HSE06 with spin-orbit coupling where it matters, over all directions predicts that scheelite-type LuVO4 in I41/a has a mean electron mass of 2.39 m_e.
DFT-r2SCAN gives Sc3OsC4 in Immm a surface energy of the lowest termination of the easiest face of 1.93 J/m² and a work function of the lowest termination of the easiest face of 2.15 eV.
DFT-r2SCAN predicts that Bi2Ge2O7 in C2/m has an energy of formation of -1.6 eV/atom.
DFT-r2SCAN gives a Pd5MgSb(101) slab in P4/mmm a work function of 4.5 eV.
DFT-r2SCAN gives Cu3CaSe3 in R-3 an energy of formation of -0.8 eV/atom.
r2SCAN+rVV10 predicts that a GaPSe2S2(001) slab in P222 has a semilocal electron affinity of 3.83 eV and a semilocal ionisation energy of 5.68 eV.
DFT-r2SCAN gives In2BaP2 in P21/m an energy of formation of -0.8 eV/atom.
r2SCAN+D4 gives a Sb2OSe2(001) slab in P4/nmm a work function of 4.4 eV.
DFT-HSE06 predicts that Mg4Te3Se in Pmn21 has a calculated least direct gap of 3.32 eV and a calculated band gap with spin-orbit coupling of 3.07 eV.
DFT-r2SCAN predicts that a zinc interstitial defect (Zn_i) in Hf3Ge2 in P4/mbm has a binding energy of one added Zn atom of -1.57 eV, a voltage for one added Zn atom of -0.78 V, a volume that one added Zn atom takes up of 13.9 Å³ and a change of the cell's net moment with one Zn atom added of 0.00 μB.
DFT-r2SCAN gives MgLaSi in I4/mmm a volume of 25 Å³/atom.
DFT-r2SCAN predicts that the (104) surface of Cu7Be in P4/mmm has a work function of 4.9 eV.
DFT-r2SCAN gives Cu5Ni2La5 in C2/m an energy of formation of -0.2 eV/atom.
r2SCAN+rVV10 gives Au2Na6Cs in R-3m an energy of formation of -0.1 eV/atom.
DFT-r2SCAN gives CuPt4NiFe2 in P4mm a shear modulus of 85 GPa and a Young's modulus of 227 GPa.
DFT-r2SCAN predicts that Zr2Ag3F14 in P-1 has a net moment of 0.0 μB/atom.